Computed values

- 4H-CSi, Ni-on-Si substitution, 4H polytype, charge +1, spin 1/2, on the hexagonal site of Si, about Cs symmetry, nucleus: Si with 4 C at 1.87 to 1.90 Å, 3.13 Å from the atom with the most spin: HSE06 (remark: the isotropic part lacks core polarization) ²⁹Si Fermi contact term -15.2 MHz, A_dip(²⁹Si) (A∥ = A_iso + 2A_dip) -1.90 MHz
- electron-attachment-induced NH2 loss from gas-phase PH2(NH2) giving PH2⁻: r2SCAN-D4//ωB97X-D3(BJ) (remark: not checked against measurements) thermodynamic threshold (T = 0 K) 1.83 eV
- gaseous RuF3(OH), name: trifluoro(hydroxo)ruthenium: ωB97X-D3(BJ) (remark: a ground state's spin is unsure) largest F–Ru–O bond angle 165 °
- In-doped Cu Σ5 (310)[001] symmetric tilt grain boundary (fcc), one solute per 0.81 nm² of boundary area: PBEsol (remark: only its sign in r2SCAN was checked against measurements) solute-induced change in the work of separation per solute atom in the Rice-Wang model, solute staying where cleavage leaves it (negative = embrittling) -0.11 eV
- amorphous InGaZnO4 (cooled at 3 K/ps), O atom (bonded to 1 Ga and 3 Zn; 2.94 Å from the defect) at interstitial H (charge -1; as H on metal; nearest metals Zn at 1.8 Å, Zn at 2.0 Å, Ga at 2.0 Å, Ga at 2.8 Å and Zn at 3.1 Å): r2SCAN (remark: not checked against measurements; a learned potential made the glass; usually not the lowest form at this charge; without the cell's charged background, about 0.2 eV higher per unit of positive charge; with the core hole its sign may differ) initial-state oxygen 1s core-electron binding energy minus its mean value in the film without defects 0.18 eV, initial-state O 1s core-level binding energy shift relative to the same atom in the defect-free structure -0.18 eV
- bare Si(001) slab with the (2×1) reconstruction, band of the Si-P stretch of PH2 bonded to Si (mixed with the skeletal bend at Si bonded to C, P and two Si; skeletal bend at CH bonded to three Si; one mode per cell) at the reacting site after the step PH3(g) → PH2* + H* (at the two atoms of one dimer (bare Si and bare C)), supercell cross-section 2.4 nm²: rev-vdW-DF2 (remark: the product may have lower forms; less sure, as it couples to atoms that were held) wave number (harmonic) 476 cm^-1
- sphalerite-structure GaN:In (50 at.% of cations), no applied stress, one SQS realization with cell contents Ga24In24N48: LDA (remark: the same calculation in HSE06 missed its lab check) computed Eg (counting any defect levels) 0.6 eV
- slab model of the tetragonal Hf0.5Zr0.5O2 (101) surface (P42/nmc, free-standing, 3 cation layers), indexed on a 3.6 × 3.6 × 5.2 Å cell, Hf and Zr in alternate planes, in-plane lattice relaxed, with areas as cut, bare: HSE06 on r2SCAN+rVV10 geometries (remark: not checked against measurements) bulk energy of the parent phase with respect to monoclinic P21/c bulk 124.8 meV per cation
- gaseous Rh(CO)(PMe3), name: carbonyl(trimethylphosphine)rhodium: ωB97X-D3(BJ) ZPE correction 3.343 eV
- perovskite SrTiO3, (111) film at -1% biaxial strain, space group C2/c: r2SCAN+rVV10 (remark: not checked against measurements; its symmetry isn't settled) mean distance between strontium and its coordinating neighbours 2.726 Å, shortest Sr–ligand distance 2.623 Å, effective co-ordination number of strontium 11.6, largest deviation of Sr from its ideal lattice site 0.00 Å, mean distance between titanium and its coordinating neighbours 1.944 Å, shortest Ti–ligand distance 1.942 Å
- hydroxylated m-HfO2(-111) with 2.3 terminal and 2.3 bridging OH groups per nm², loss peak (mostly the O-H stretch of OH bonded to Hf) in the infrared difference spectrum (after less before, reacting groups only, field normal to the surface, 20 cm-1 line width) of the step O-H* + HfI4 → O-HfI3* + HI, supercell cross-section 1.3 nm²: r2SCAN+rVV10 (remark: not checked against measurements; the product may have lower forms) decrease in IR intensity per cell (single-line equivalent, matched by peak height) 37 km/mol
- CsCl-type AlRu, Cr-on-Ru substitution: RPBE (remark: not checked against measurements) isotropic elastic dipole (positive for lattice expansion) 1.9 eV
- surface reaction CN(ad) → C(ad) + N(ad) on Mo(110) with coadsorbed oxygen at 10.7 atoms/nm², cell cross-section 1.12 nm^2: rev-vdW-DF2 (remark: this method missed its lab check on clean surfaces' barriers; the layer rearranges into a higher form than its reference, and a lower one may exist; the layer has a lower arrangement that the search missed; the barrier may be far too high, as the path may not begin at the reactant's lowest pose; the surface itself rearranges) reverse barrier referenced to the products adsorbed separately 2.41 eV
- wurtzite BeO (space group P63mc), As-on-Be substitution: r2SCAN shortest As–Be bond length, q = -5 2.17 Å, magnitude of the As displacement from its lattice site for defect charge -5 0.35 Å
- amorphous In-Ga-Zn oxide (In:Ga:Zn = 3:1:2), O atom (bonded to 2 In and 1 Ga at 1.85 to 2.13 Å), defect-free, quenched sample 4: LAK on r2SCAN geometries (remark: such values missed their lab check; a learned potential made the glass) C_Q(¹⁷O) 3.90 MHz
- coincidence interface of Al(111) with Ti(0001), 13:12 surface unit cells, twist angle 16.1°, in-plane strain in Ti of 0.2% and 0.2%: r2SCAN (remark: this method missed its lab check; an idealized interface; a lower structure may exist; the misfit has moved into the conductor) adhesion energy 3.13 J/m², work of separation along the original interface plane, each face keeping its interfacial atoms 3.62 J/m²
- wurtzite AlN with Mg on 12.5% of the cation sites and Hf on 12.5% of the cation sites, with the dopants filling whole columns along c, stress-free, Al36Mg6Hf6N48 cell: r2SCAN+rVV10 ECN(N) 3.9, average bond length lav of N 1.926 Å
- gas-phase oxidative addition Pt(acac)2 + Si2H6 → Pt(SiH3)2(acac)2, acac: acetylacetonate: ωB97M-V//ωB97X-D3(BJ) (remark: this method missed its lab check on transition metals' reaction enthalpies) heat of reaction ΔH at 298 K -89.8 kJ/mol, reaction Gibbs energy ΔrG at 100 °C and 1 bar -32.9 kJ/mol, reaction Gibbs energy ΔrG at 200 °C and 1 bar -16.9 kJ/mol, reaction Gibbs energy ΔrG at 300 °C and 1 bar -0.9 kJ/mol, reaction Gibbs energy ΔrG at 400 °C and 1 bar 15.0 kJ/mol
- an isolated pair of neutral Rh and Ir atoms, lowest electronic state found, relative to the separate atoms: scalar-relativistic MP2 (remark: not checked against measurements; lacks spin-orbit coupling, which matters here) interaction energy ΔE_int at 1.1 Å 147.5 eV, interaction energy ΔE_int at 1.2 Å 88.52 eV, interaction energy ΔE_int at 1.3 Å 52.17 eV, interaction energy ΔE_int at 1.4 Å 29.81 eV, interaction energy ΔE_int at 2.2 Å -3.293 eV
- free pair of neutral neon and tungsten atoms, lowest-energy electronic solution found, vs. two non-interacting atoms: scalar-relativistic ωB97M-V (remark: not checked against measurements; lacks spin-orbit coupling, which matters here) interaction energy ΔE_int at 2.4 Å 0.466 eV, interaction energy ΔE_int at 2.6 Å 0.291 eV, interaction energy ΔE_int at 2.8 Å 0.178 eV, interaction energy ΔE_int at 3 Å 0.110 eV
- monoclinic P21/c HfO2 with 12.5% of the cation sites substituted by W and 6.25% left vacant for charge compensation, no applied stress, one SQS realization with cell contents Hf26W4O64: r2SCAN (remark: not checked against measurements) relative energy with respect to the ferroelectric Pca2_1 phase -59.2 meV per formula unit
- reaction Cu(cod)* → Cu* + cod* on Al-terminated θ-CuAl2(001), cod: 1,5-cyclooctadiene: RPBE//rev-vdW-DF2 (remark: this method puts whole depositions too far uphill; the surface itself rearranges) ΔE_rxn (species adsorbed separately) -0.15 eV
- ferroelectric orthorhombic O2Zr, P interstitial: HSE06 (remark: the guest may have taken a host atom's site; this charge state isn't settled) shortest P–Zr bond length, q = -3 2.40 Å
- one Ga atom on free-standing pristine monolayer 1T-PtSe2, at the transition state for passing through: r2SCAN+rVV10 energy required to deform the sheet 4.07 eV
- amorphous SiO2 surface with an OH density of 4.1 nm⁻², reaction O-H* + Hf(NMe2)4 → O-Hf(NMe2)3* + HNMe2 (Hf(NMe2)4 = tetrakis(dimethylamido)hafnium) at a full inhibitor layer of 1,3-dimethylimidazol-2-ylidene (bound by IMe + H* → C5H9N2*; 0.7 per nm²), simulation cell cross-section 1.45 nm²: ωB97M-V//r2SCAN+rVV10 (remark: not checked against measurements; one patch of a glass that a learned potential made; the slab has a lower form) energy of the adsorbed products relative to the separated reactants -2.53 eV, reaction energy between isolated reactants and isolated products -2.25 eV
- gas-phase abstraction Rh(Me-amd)(CO)2 + OH → Rh(CH3NC(CH3)NCH2)(CO)2 + H2O, Me-amd: N,N'-dimethylacetamidinate: ωB97M-V//ωB97X-D3(BJ) (remark: this method missed its lab check on transition metals' reaction enthalpies) heat of reaction ΔH at 298 K -132.7 kJ/mol, reaction Gibbs energy ΔrG at 100 °C and 1 bar -130.4 kJ/mol, reaction Gibbs energy ΔrG at 200 °C and 1 bar -130.1 kJ/mol, reaction Gibbs energy ΔrG at 300 °C and 1 bar -130.0 kJ/mol, reaction Gibbs energy ΔrG at 400 °C and 1 bar -129.9 kJ/mol
- reaction Ru(EtCp)2(g) + 1/2 Si2H6(g) → RuSi(s) + 2 cyclo[C(CHCH3)CHCHCHCH](g) + 5/2 H2(g): optB88-vdW//rev-vdW-DF2 (remark: this method missed its lab check, putting depositions too far uphill) ZPE-uncorrected reaction energy (electronic energies only) 1.10 eV, ΔG_rxn (200 °C, each gas at 1 bar) -1.33 eV, ΔG_rxn (300 °C, each gas at 1 bar) -1.77 eV, ΔG_rxn (400 °C, each gas at 1 bar) -2.20 eV
- zincite (OZn), interstitial Si diffusion, path: the lowest for long-range travel within one plane, charge +4: PBEsol (remark: not checked against measurements) migration barrier 2.24 eV
- aqueous Ge-O scission with HF2⁻ as the etching species (Ge(OH)3-OGeH3 cluster for GeO2), 3 additional explicit water molecules, 1 M etchant, associative mechanism: ωB97M-V/SMD//B3LYP-D4 (remark: this method missed its lab check) ΔE‡_elec(gas) contribution to ΔG‡ (25 °C) -101.7 kJ/mol, continuum solvation contribution to ΔG‡ at 25 °C 62.5 kJ/mol, zero-point energy contribution to the Gibbs free energy of activation at 25 °C 13.9 kJ/mol, thermal enthalpy contribution to the Gibbs free energy of activation at 25 °C -4.0 kJ/mol, -TΔS term in the Gibbs free energy barrier at 25 °C 65.8 kJ/mol
- MoCl5 on Si-terminated tetragonal MoSi2(112): detailed balance with unit sticking on RPBE//rev-vdW-DF2 (remark: the same calculation in rev-vdW-DF2 missed its lab check on binding energies; some starts fell apart, so it may be short-lived) log10 of the desorption rate constant in s⁻¹ at 200 °C -1.1, log10 of the desorption rate constant in s⁻¹ at 300 °C 2.3, log10 of the desorption rate constant in s⁻¹ at 400 °C 4.6
- complex-formation step [Mn(HO2)2(H2O)4]⁺ + HO2⁻ → [Mn(HO2)2(H2O2)(OH)(H2O)2] + H2O in aqueous medium, ligand, in any protonation state: peroxide: ωB97M-V/SMD//B3LYP-D4 with no outer waters (remark: this method missed its lab check; the method's mean absolute error on like measurements is 8.1 log units) log10 of the complex formation constant at 25 °C 13.5, standard reaction Gibbs energy at 25 °C -77.2 kJ/mol
- a-InGaZnO (In:Ga:Zn = 4:1:1), In atom (neighbours O at 2.13, 2.13, 2.18, 2.21 and 2.23 Å; H at 1.86 Å; nearest metal Ga at 3.13 Å; 1.86 Å from the defect) at an O vacancy holding one H (charge -1; as H on metal; the missing O was bonded to 3 In and 1 Ga; nearest metals In at 1.6 Å, In at 1.7 Å, In at 2.5 Å, In at 3.3 Å and In at 3.4 Å): HSE06 on r2SCAN geometries (remark: such values missed their lab check, which had only other elements; a learned potential made the glass; it may ionize in a larger cell; metals trap two of the electrons, and in HSE06 such forms are almost never as stable as charge +1; the sign means little, as η is near 1) ¹¹⁵In NQCC (C_Q) -117 MHz, η (EFG) 0.96